r²SCAN+rVV10 run on H-terminated Si(100)-(2×1) (one H per dimer atom), etch step (*Si)2(*SiH)SiH + Br(g) → (*Si)2(*SiH)Si• + HBr(g) (Br• taking H), 1.18 nm² cell (remark: without the halogen atom's spin-orbit coupling) finished: zero-point vibrational energy (ZPVE) correction to the reaction energy, with reactants and products at infinite separation = -0.05 eV